{"formula": "V-W compound VW", "sg": "P2₁/m, no. 11", "xc": "PET-OMAD-S (machine-learned potential)", "energy relative to the Cmmm structure [meV/atom]": -0.60}
{"formula": "Ca₂F₂S", "sg": "P-3m1, no. 164", "xc": "r2SCAN meta-GGA", "remark": "without LO-TO splitting", "highest zone-center phonon [cm⁻¹]": 331}
{"formula": "Lu3GaAlN5", "sg": "I4mm", "xc": "HSE06 hybrid DFT", "remark": "without LO-TO splitting", "highest zone-center phonon [cm⁻¹]": 793}
{"formula": "AlO₆Sb₂Sc", "sg": "R3m, no. 160", "xc": "DFT (PBEsol)", "shear modulus (Hill average) [GPa]": 41.36, "Young's modulus (Hill average) [GPa]": 108.9, "elastic constant C11 [GPa]": 207.7, "elastic constant C12 [GPa]": 96.48, "elastic constant C13 [GPa]": 38.80, "elastic constant C33 [GPa]": 153.2}